HSE06 hybrid DFT predicts that a (110)-oriented film of Zr$_{4}$NS (approximately 8 Å in thickness, {100}-oriented in the parent tetragonal frame, tellurium in place of the outermost sulfur) has a calculated E$_{g}$ of 0.00 eV.
r²SCAN0 predicts that Al$_{3}$Ga$_{2}$P$_{4}$As (space group Imm2, #44) has a calculated width of the largest electronic gap close to E$_{F}$ of 2.956 eV and a calculated E$_{LUMO}$ − E$_{HOMO}$ of 2.956 eV.
HSE06 hybrid DFT predicts that a neutral vacancy on the O sublattice (V$_{\mathrm{O}}$) (site 1 of 4) in monazite-type CaSO$_{4}$ (24-atom simulation cell) has a mean radial displacement of the defect's first coordination shell (positive outward) of -0.198 angstrom and a maximum host-atom displacement Δr$_{max}$ of 0.241 angstrom.
PET-OMat-S (machine-learned potential) predicts that RhSrAs (space group P6$_{3}$/mmc, #194) has a lowest Γ-point phonon frequency excluding acoustic modes (imaginary reported as negative) of 58.38 cm-1.